Computed values

Within DD-PBE0, a peroxide-type STH defect (q = +2) in a-Ga$_{2}$O$_{3}$ (on atoms within a few Å of an O site at the VBM, initial O–Ga bond lengths 1.78, 1.92 and 1.94 Å, E$_{F}$ at the CBM, relative to the pristine film) (remark: a learned potential made the glass; not checked against measurements, and a related check on crystals missed; one site in one model) is found to have an E$_{f}$ (q = +2) of 5.57 eV. CCHCHCHC adsorbed on the Mo(110) surface was studied in optB88-vdW//rev-vdW-DF2 (remark: the same calculation in rev-vdW-DF2 missed its lab check), where its energy of formation from CH$_{4}$(g) and H$_{2}$(g) equals 3.69 eV. Within DD-PBE0, N on O's site in amorphous In-Zn oxide (In:Zn = 1:1) (at an O site originally bonded to In at 2.08 Å, In at 2.12 Å, In at 2.15 Å, Fermi level at the conduction band minimum, against ½N2 and ½O2) (remark: a learned potential made the glass; not checked against measurements, and a related check on crystals missed; one site in one model; may include the glass's own relaxation; includes a lasting rearrangement of the glass) is found to have an E$_{f}$ (q = +1) of 6.19 eV. N on O's site in amorphous In-Ga-Zn oxide (In:Ga:Zn = 2:3:1) (at an O site originally bonded to Ga at 1.88 Å, Ga at 2.02 Å, Zn at 2.12 Å, In at 2.22 Å, Fermi level at the conduction band minimum, against ½N2 and ½O2) was studied in HSE06 (relaxed in HSE06) (remark: a learned potential made the glass; not checked against measurements, and a related check on crystals missed; one site in one model), where its E$_{f}$ (q = +1) equals 6.25 eV, its E$_{f}$ (q = 0) equals 4.84 eV and its E$_{f}$ (q = -1) equals 3.48 eV. Within HSE06 hybrid DFT, F at an interstitial site in a-InGaZnO$_{4}$ (site of a threefold-coordinated fluoride anion at charge -1, F bound to Zn at 2.11 Å and In at 2.25 and 2.26 Å, E$_{F}$ at the bottom of the conduction band, with respect to ½F$_{2}$) (remark: a learned potential made the glass; not checked against measurements; one site in one model) is found to have an E$_{f}$ (q = -1) of -2.93 eV. Within RPBE//rev-vdW-DF2, N adatom on Ru(10$\bar{1}$5) (remark: the same calculation in rev-vdW-DF2 missed its lab check) is found to have an energy of formation from NH$_{3}$(g) and H$_{2}$(g) of 0.08 eV. CH$_{2}$CCHCC adsorbed on the Al/Rh-terminated RhAl(110) surface was studied in rev-vdW-DF2 (remark: this method missed its lab check), where its energy of formation from CH$_{4}$(g) and H$_{2}$(g) equals 7.05 eV. Within rev-vdW-DF2, Mo(OH) adsorbed on Si-terminated hexagonal MoSi2(10-11) (remark: this method missed its lab check) is found to have a ΔE$_{f}$ (vs. Mo(s), H$_{2}$O(g), H$_{2}$(g)) of -0.44 eV. Within r²SCAN+rVV10//rev-vdW-DF2, CHCHN adsorbed on the Al/Ni-terminated NiAl(110) surface (remark: the same calculation in rev-vdW-DF2 missed its lab check) is found to have a ΔE$_{f}$ (vs. CH$_{4}$(g), NH$_{3}$(g), H$_{2}$(g)) of 3.04 eV. chain-C6 adsorbed on Si-terminated MnP-type RhSi(011) (axes b < a < c) (chain-C6: a chain of bare carbon atoms) was studied in rev-vdW-DF2 (remark: this method missed its lab check), where its energy of formation from CH$_{4}$(g) and H$_{2}$(g) equals 12.09 eV. Within rev-vdW-DF2, CNH$_{2}$ adsorbed on the Co(0001) surface (remark: this method missed its lab check) is found to have a ΔE$_{f}$ (vs. CH$_{4}$(g), NH$_{3}$(g), H$_{2}$(g)) of 1.02 eV. CoCl adsorbed on Si-terminated CoSi$_{2}$(111) precovered with 8.1 Cl per nm² (slab cell with a surface area of 1.12 nm²) was studied in RPBE//rev-vdW-DF2 (remark: the same calculation in rev-vdW-DF2 missed its lab check on clean surfaces; the layer rearranges into a higher form than its reference, and a lower one may exist), where its ΔE$_{f}$ (vs. Co(s), HCl(g), H$_{2}$(g)) equals 2.22 eV and its change in adsorbate binding energy from the clean surface (positive = weakened, negative = strengthened) equals 3.16 eV.